{"formula": "LaCuOS", "sg": "P4/nmm", "xc": "PET-MAD-S 1.6 (machine-learned potential)", "wavenumber of the lowest-lying optical phonon at the Brillouin zone centre (negative if imaginary) [1/cm]": 60.78}
{"formula": "trigonal Cu2 Ga1 O4 Sc1", "sg": "P-3m1", "xc": "B3LYP", "computed E_g (direct) [eV]": 3.966}